r²SCAN with spin–orbit coupling + Boltzmann transport with a constant mean free path gives BaPdAs2 in Cmcm (r2SCAN structure, axes c < a < b) (remark: not checked against measurements) an orbital MR (B ⊥ I, Bλ = 100 T nm, three-axis average) of 2.4 %, an orbital MR (B ⊥ I, Bλ = 1000 T nm, three-axis average) of 54 %, a relative resistivity change from orbital motion in a longitudinal magnetic field, averaged over three axes at Bℓ = 100 T nm of 1.2 % and a relative resistivity change from orbital motion in a longitudinal magnetic field, averaged over three axes at Bℓ = 1000 T nm of 22 %.
PBEsol + Boltzmann transport with a constant mean free path predicts that ThSi2-type BaGe2 in I41/amd (r2SCAN structure) (remark: not checked against measurements) has an orbital MR (B ⊥ I, Bλ = 100 T nm, three-axis average) of 3.7 %, an orbital MR (B ⊥ I, Bλ = 1000 T nm, three-axis average) of 82 %, a relative resistivity change from orbital motion in a longitudinal magnetic field, averaged over three axes at Bℓ = 100 T nm of 2.0 % and a relative resistivity change from orbital motion in a longitudinal magnetic field, averaged over three axes at Bℓ = 1000 T nm of 32 %.
r²SCAN + Boltzmann transport with a constant mean free path gives Ba2Mg3Si4 in C2/m (r2SCAN structure, axes b < a < c) (remark: not checked against measurements) an orbital MR (B ⊥ I, Bλ = 100 T nm, three-axis average) of 7.2 %, an orbital MR (B ⊥ I, Bλ = 1000 T nm, three-axis average) of 200 %, a relative resistivity change from orbital motion in a longitudinal magnetic field, averaged over three axes at Bℓ = 100 T nm of 3.3 % and a relative resistivity change from orbital motion in a longitudinal magnetic field, averaged over three axes at Bℓ = 1000 T nm of 44 %.
LAK + Boltzmann transport with a constant mean free path predicts that I (iodine) in Immm (r2SCAN structure, axes a < b < c) (remark: not checked against measurements; without dispersion, so weakly bound layers or chains may lie too far apart; the lattice has imaginary phonons at 295 K in one or more functionals) has an orbital MR (B ⊥ I, Bλ = 100 T nm, three-axis average) of 0.11 %, an orbital MR (B ⊥ I, Bλ = 1000 T nm, three-axis average) of 8.7 %, a relative resistivity change from orbital motion in a longitudinal magnetic field, averaged over three axes at Bℓ = 100 T nm of 0.096 % and a relative resistivity change from orbital motion in a longitudinal magnetic field, averaged over three axes at Bℓ = 1000 T nm of 6.5 %.
PBEsol + Boltzmann transport with a constant mean free path predicts that BaCu8P4 in I4/m (r2SCAN structure) (remark: not checked against measurements) has an orbital MR (B ⊥ I, Bλ = 100 T nm, three-axis average) of 2.4 %, an orbital MR (B ⊥ I, Bλ = 1000 T nm, three-axis average) of 50 %, a relative resistivity change from orbital motion in a longitudinal magnetic field, averaged over three axes at Bℓ = 100 T nm of 1.4 % and a relative resistivity change from orbital motion in a longitudinal magnetic field, averaged over three axes at Bℓ = 1000 T nm of 23 %.
HSE06 + Boltzmann transport with a constant mean free path predicts that anti-CdI2-type dititanium oxide (r2SCAN structure) (remark: not checked against measurements) has an orbital MR (B ⊥ I, Bλ = 100 T nm, three-axis average) of 0.61 %, an orbital MR (B ⊥ I, Bλ = 1000 T nm, three-axis average) of 20 %, a relative resistivity change from orbital motion in a longitudinal magnetic field, averaged over three axes at Bℓ = 100 T nm of 0.32 % and a relative resistivity change from orbital motion in a longitudinal magnetic field, averaged over three axes at Bℓ = 1000 T nm of 9.7 %.
HSE06 + Boltzmann transport with a constant mean free path gives Zr3Cu4Si2 in P-62m (r2SCAN structure) (remark: not checked against measurements) an orbital MR (B ⊥ I, Bλ = 100 T nm, three-axis average) of 2.5 %, an orbital MR (B ⊥ I, Bλ = 1000 T nm, three-axis average) of 78 %, a relative resistivity change from orbital motion in a longitudinal magnetic field, averaged over three axes at Bℓ = 100 T nm of 0.89 % and a relative resistivity change from orbital motion in a longitudinal magnetic field, averaged over three axes at Bℓ = 1000 T nm of 13 %.
LAK + Boltzmann transport with a constant mean free path predicts that Pt2Sn3 in P63/mmc (r2SCAN structure) (remark: not checked against measurements) has an orbital MR (B ⊥ I, Bλ = 100 T nm, three-axis average) of 1.4 %, an orbital MR (B ⊥ I, Bλ = 1000 T nm, three-axis average) of 40 %, a relative resistivity change from orbital motion in a longitudinal magnetic field, averaged over three axes at Bℓ = 100 T nm of 0.53 % and a relative resistivity change from orbital motion in a longitudinal magnetic field, averaged over three axes at Bℓ = 1000 T nm of 8.3 %.